{"formula": "Ni₄MgSi₆", "sg": "No. 121", "xc": "r²SCAN", "mean Bader charge (Mg) [e]": 1.63, "mean Bader charge (Ni) [e]": -0.84, "mean Bader charge (Si) [e]": 0.29}
{"formula": "AlInMnS₄", "sg": "No. 82", "xc": "r²SCAN", "mean Bader charge (Mn) [e]": 1.23, "mean Bader charge (In) [e]": 1.35, "mean Bader charge (Al) [e]": 2.34, "mean Bader charge (S) [e]": -1.23}